Computed values

V_Se in BeMgSe2 [#122] was studied in DD-RSH-CAM (remark: further charges may be stable), where its charge-state transition level (+/2+) referenced to the VBM equals 2.38 eV, its charge-state transition level (+/2+) under the CBM equals 1.90 eV, its charge-state transition level (0/+) referenced to the VBM equals 2.52 eV, its charge-state transition level (0/+) under the CBM equals 1.76 eV, its charge-state transition level (2−/0) referenced to the VBM equals 4.12 eV and its charge-state transition level (2−/0) under the CBM equals 0.15 eV.
Sn_Be in chalcopyrite SnBeAs2 was studied in HSE06 (remark: further charges may be stable), where its charge-state transition level (+/2+) referenced to the VBM equals 1.23 eV, its charge-state transition level (+/2+) under the CBM equals 0.10 eV, its charge-state transition level (0/+) referenced to the VBM equals 1.31 eV and its charge-state transition level (0/+) under the CBM equals 0.03 eV.
Interstitial Mg in Al7BN8 [Cm] was studied in DD-RSH-CAM, where its charge-state transition level (+/2+) referenced to the VBM equals 3.61 eV and its charge-state transition level (+/2+) under the CBM equals 2.36 eV.
Within r2SCAN with HSE06 band edges, Si_O in polar orthorhombic ZrO2 (site 4a at 0.13 0.43 0.36) (remark: further charges may be stable) is found to have a charge-state transition level (2+/4+) referenced to the VBM of 3.40 eV, a charge-state transition level (2+/4+) under the CBM of 2.09 eV, a charge-state transition level (+/2+) referenced to the VBM of 3.84 eV, a charge-state transition level (+/2+) under the CBM of 1.65 eV, a charge-state transition level (0/+) referenced to the VBM of 3.87 eV and a charge-state transition level (0/+) under the CBM of 1.62 eV.
Within r2SCAN+rVV10 with HSE06 band edges, Ge on As's site in monoclinic As2Se3 [P21/c] (site 4e at 0.37 0.2 0.76) is found to have a charge-state transition level (0/+) referenced to the VBM of 0.70 eV, a charge-state transition level (0/+) under the CBM of 1.30 eV and a charge-state transition level (−/0) referenced to the VBM of 0.73 eV.
Within r2SCAN with HSE06 band edges, H_i in ordered Cd0.5Zn0.5S [#115] is found to have a charge-state transition level (−/+) referenced to the VBM of 2.04 eV and a charge-state transition level (−/+) under the CBM of 0.50 eV.
Within HSE06, N_Si in Ga2SiSe [#122] (remark: further charges may be stable) is found to have a charge-state transition level (−/+) referenced to the VBM of 1.35 eV and a charge-state transition level (−/+) under the CBM of 0.40 eV.
Within DD-RSH-CAM, N_O in SrVO5SeF [#61] (site 8c at 0.23 0.04 0.06) (remark: further charges may be stable) is found to have a charge-state transition level (−/0) referenced to the VBM of 3.57 eV and a charge-state transition level (−/0) under the CBM of 2.77 eV.
H_i in Sr3Ge2B6O16 [#2] was studied in HSE06, where its charge-state transition level (−/+) referenced to the VBM equals 3.90 eV and its charge-state transition level (−/+) under the CBM equals 2.71 eV.
Within r2SCAN with HSE06 band edges, N_O in LiZn(CO3)(OH) [#31] (site 2a at 0 0.15 0.2) (remark: further charges may be stable) is found to have a charge-state transition level (−/0) referenced to the VBM of 2.91 eV and a charge-state transition level (−/0) under the CBM of 3.01 eV.
O_i in NbO5As [#85] was studied in HSE06, where its charge-state transition level (+/2+) referenced to the VBM equals 0.18 eV and its charge-state transition level (+/2+) under the CBM equals 4.65 eV.
Within DD-RSH-CAM, Ge on S's site in Ag2GeS3 [Cmc21] (site 4a at 0 0.36 0.83) (remark: further charges may be stable) is found to have a charge-state transition level (−/0) referenced to the VBM of 1.32 eV and a charge-state transition level (−/0) under the CBM of 0.74 eV.